With r2SCAN+rVV10, we obtain for C10H12N2O8S2 (P-1) a mean Bader basin volume (C) of 10.6 Å³, a mean Bader basin volume (H) of 5.3 Å³, a mean Bader basin volume (O) of 16.7 Å³, a mean Bader basin volume (N) of 12.7 Å³ and a mean Bader basin volume (S) of 3.9 Å³.
Calculations on ZnSrO2 (R-3m) with DFT (r2SCAN) yield an electrons per atom (filled shells, Zn 3d) of 9.8, a band centre from the valence band top (filled shells, Zn 3d) of -5.65 eV, an electrons per atom (filled shells, O 2p) of 5.3 and a band centre from the valence band top (filled shells, O 2p) of -1.36 eV.
With DFT (r2SCAN), we obtain for SnZrHf2 (Cmcm) (remark: metallic, and in good metals electrons carry most of the heat) a bulk over shear modulus of 1.93, a longitudinal sound speed of 4.20 km/s, a transverse sound speed of 2.32 km/s, a mean sound speed of 2.59 km/s, a Debye temperature of 272 K and a minimum lattice thermal conductivity of 0.61 W/(m K).
With DFT (r2SCAN), we obtain for TiMn4Sn (F-43m) a volume of 14.6 Å³/atom.
Calculations on RbFe2SnBr8 (P1) with r2SCAN+U+rVV10 yield an energy above hull of 104 meV/atom, a density of 3.94 g/cm³ and a formation energy with spin-orbit coupling of -0.939 eV/atom.
With r2SCAN+rVV10, we obtain for K3PmY2Te6 (C2/m) a nearest neighbours (Y–Te) of 3.10 Å, a nearest neighbours (Pm–Te) of 3.15 Å and a nearest neighbours (K–Te) of 3.45 Å.
With hybrid DFT (HSE06), we obtain for (C8H14N2)Cl2 (P-1) a calculated band gap of 4.95 eV.
With r2SCAN+U, we obtain for PdCoLa2O6 (R-3) an elastic constant (C15) of -11.6 GPa.
With DFT (r2SCAN), we obtain for GaZn4Pd3La2 (P-4m2) a resistivity times mean free path along worst axis of 39.3 ×10⁻¹⁶ Ω m².
With r2SCAN+U, we obtain for VPO4F (P-1) a magnetisation of 0.15 T.
With DFT (r2SCAN), we obtain for CaBaF5 (Pmmm) a volume of 14.6 Å³/atom.
With DFT (r2SCAN), we obtain for VNbB3 (Cmcm) an electrons per atom (filled shells, Nb 4d) of 4.1, a band centre from the Fermi level (filled shells, Nb 4d) of -4.57 eV, an electrons per atom (filled shells, V 3d) of 3.9, a band centre from the Fermi level (filled shells, V 3d) of -2.53 eV, an electrons per atom (filled shells, B 2p) of 2.5 and a band centre from the Fermi level (filled shells, B 2p) of -5.50 eV.
Calculations on Al5Ni4Co (P4/mmm) with DFT (r2SCAN) yield a states at the Fermi level per eV per atom of its element (Co 3d) of 0.51, a states at the Fermi level per eV per atom of its element (Ni 3d) of 0.44 and a states at the Fermi level per eV per atom of its element (Al 3p) of 0.21.
With DFT (r2SCAN), we obtain for Pd6AlGe (P4/mmm) a mean Bader charge (Pd) of -0.38 e, a mean Bader charge (Al) of 1.77 e and a mean Bader charge (Ge) of 0.48 e.
With DFT (r2SCAN), we obtain for Ba3Ag (Immm) an absorption of a small sphere in water (400 to 700 nm) of 35 μm²/μm³ and an absorption of a small sphere in water (700 to 1350 nm) of 10 μm²/μm³.
With DFT (r2SCAN), we obtain for Zn4Au2Rh (I4/mmm) a states at the Fermi level of 0.37 per eV per atom.